At the rVV10 level, a 2D sheet of Zr$_2$Hf$_3$Se$_{10}$ (C2/m, No. 12) (1 ML) shows a formation energy of -1.19 eV/atom. According to rMS-RPBEl, Pt$_4$Rh$_4$Ru (I4/mmm, No. 139) (remark: doubtful: it includes the strain energy of another functional's geometry) has a formation energy of -0.04 eV/atom. According to PET-OMAD-S (machine-learned potential), LaPtAlSi2 (I4mm) has a formation energy of -0.84 eV/atom. According to r2SCAN, BiLuO$_4$ (P2$_1$/c, No. 14) has a formation energy of -2.21 eV/atom.